Formula	Space group	System	Functional	Remark	Result
ZrBrCl	-	neutral chlorine vacancy in a sheet, pure-element reservoirs, 36-atom supercell	PBEsol	-	formation enthalpy 4.2 eV
Ca4PdAu2Ag	R-3m, rhombohedral	(11-20) facet, 10.1-Å-thick slab	r2SCAN	-	surface energy 0.7 J/m²
PdAuBi4	P2_1/c, monoclinic	-	PET-OMat-S (machine-learned potential)	without LO-TO splitting	top zone-centre optical mode 151 cm^-1
CeRu2Ge2	I4/mmm, tetragonal	neutral germanium-on-ruthenium antisite, pure-element reservoirs, 25-atom supercell	MACE-MPA-0 (machine-learned potential)	-	formation enthalpy 1.5 eV
RbKCaH4	I4mm	(100) surface, 4.4 Å film	HSE06	-	computed bandgap 4.1 eV
MgRh3In2	Cmmm, orthorhombic	(010) facet, 13.4-Å-thick slab	LDA	-	DOS within ~0.2 eV of EF 0.458 states/eV per atom
MgYAg6	C2/m	Lu substituting for Y, 1 in 4	r2SCAN	-	a-axis length 9.431 Å; b-axis lattice constant 4.191 Å; length of lattice vector c 8.434 Å; ⟨dNN⟩ (dopant site, 12-fold coordination) 2.996 Å; per-atom volume change ΔV/V0 -0.591 %
RuPt3	-	(110) film, about 10 Å thick ({100} on the underlying cubic axes), with Ni for the outermost Pt	PBEsol	-	⟨dNN⟩ 2.536 Å; vertical distance between the top and bottom atoms 7.308 Å; shortest interatomic distance between a substituted site and the remainder of the film 2.451 Å
BaSe2O5	C2/c, monoclinic	neutral oxygen vacancy (site 3 of 3), pure-element reservoirs, 32-atom supercell	MACE-MPA-0 (machine-learned potential)	doubtful: it includes the strain energy of another functional's geometry	formation enthalpy 2.6 eV
Sb8Se3	C2/m	Br substituting for Se (3-fold site), 1 in 9	r2SCAN+D3(BJ)	-	a-axis length 7.331 Å; b-axis lattice constant 4.252 Å; length of lattice vector c 21.02 Å; ⟨dNN⟩ (dopant site, 3-fold coordination) 3.094 Å; per-atom volume change ΔV/V0 1.342 %
RbCdInI5Br	P1, triclinic	-	r2SCAN	-	average distance from I to its 2 nearest neighbors 2.967 Å
La2Rh3GaSi4	P-4m2, tetragonal	neutral silicon self-interstitial, calculated in a cell of 30 atoms	r2SCAN	-	maximum host-atom displacement 1.428 Å
Nb2Co3Cu	Ama2	(010) surface, 12.3 Å film	PBEsol	-	work function 4.3 eV
Al2SnI2Br4	P1, triclinic	-	r2SCAN+D3(BJ)	-	conduction-band effective mass 1.02 mₑ
Mn4As6S3	R3m	Si substituting for As (site 2 of 4), 1 in 12	rMS-RPBEl	-	DOS within ~0.4 eV of EF 0.440 states/eV per atom
NbNiCuAl	F-43m, cubic	(110) facet, 10.6-Å-thick slab	r2SCAN	-	⟨dNN⟩ 2.491 Å; slab thickness between the outermost nuclei 9.291 Å; minimum nearest-neighbour distance 2.390 Å